crystal & system & theory & isotropic ¹³C hyperfine coupling a [MHz] & axial ¹³C hyperfine coupling b (A∥ = a + 2b) [MHz] & net spin on the atom (in its Voronoi cell) [electrons] & net s spin on the atom (in its PAW sphere) [electrons] & net p spin on the atom (in its PAW sphere) [electrons] \\
\hline
beta-SiC & substitutional W on the Si site (WSi), 3C polytype, charge 0, spin 1, about Td symmetry, nucleus: C with 3 Si at 1.87 Å and 1 W at 2.03 Å, 2.03 Å from the atom with the most spin, mean of 4 alike & DFT-HSE06 & -14.0 & -0.20 & 0.048 & -0.004 & -0.015 \\